a mean-field microkinetic model on optB88-vdW//rev-vdW-DF2 (worse than guessing on published processes) run on thermal ALD of W on W(110) from W(C6H6)2, then HCOOH, doses: 10 Pa for 2 s then 100 Pa for 10 s, with 5 s purges (remark: this model missed its lab check; the model has no sink for the precursor's carbon, so any that stays limits growth; saturation is unsure, as dense layers rebuild the surface; no growth of W, with solid C favoured; that may be false, as this functional puts deposition too far uphill) finished: net W growth per cycle (200 °C) = 0.00 atoms/nm², net W growth per cycle (300 °C) = 0.00 atoms/nm², net W growth per cycle (400 °C) = 0.00 atoms/nm²